| Formula | System | Theory | Remark | Average length of the stretching bonds [Å] |
|---|---|---|---|---|
| hydroxylated (101) face of α-cristobalite SiO₂ with 4.9 OH nm⁻² present as single silanols | band of the O-H stretch of weakly hydrogen-bonded OH bonded to Ga and Si (one mode per cell) at the reacting site after the step O-H* + GaMe3 → O-GaMe2* + CH4, 1.6 nm² cell | rev-vdW-DF2 | the product may have lower forms | 0.987 |